According to r2SCAN+rVV10, a shorted capacitor of wurtzite Al0.67Sc0.33N (0001) between Mo(110) electrodes (8 cation planes thick, ordered alloy with zigzag chains of the rarer cation, bcc Mo strained to fit the film, abrupt single-domain model, with W in place of the metal of the electrode's first plane at its top interface, polarized away from the top interface, planes counted from the interface that the polarization points away from) (remark: not checked against measurements) has a mean QTAIM charge of the cations in cation plane 7 of 2.22 e and a mean QTAIM charge of the cations in cation plane 8 of 2.03 e.

According to rev-vdW-DF2, the reaction HI* → H* + I* on Ru(0001) precovered with 1.9 (EtCp) per nm² (1.59 nm² cell) (remark: this method missed its lab check on clean surfaces' barriers; the clean surface's value is doubtful; the clean surface's cell may differ in width) has a change in apparent activation energy relative to the clean surface, both measured from the gas phase of 0.23 eV.

According to rev-vdW-DF2, Ta_2/1T-SnS2 (monolayer) (lowest-energy configuration found, surface reaction allowed) (remark: the same calculation in r2SCAN+rVV10 missed its lab check; it reacts with the surface, and a lower structure may well be missing) has an energy gain per atom on clustering of isolated adatoms (positive if clustering is favourable) of 0.72 eV, an energy per metal atom referenced to the bulk phase of the metal of 0.01 eV and an energy released per atom on forming the adsorbed cluster from free gas-phase atoms (positive if exothermic) of 8.24 eV.

According to r²SCAN, an interstitial C atom (C_i) in zinc oxide (q = +1, spin S = 1/2) (remark: rough, as an atom is too loosely held to be harmonic) has a k_stretch(C–O) for the nearest O of 71.4 eV/Å² and a C–Zn bond-stretching force constant (2 nearest Zn neighbours) of 4.6 eV/Å².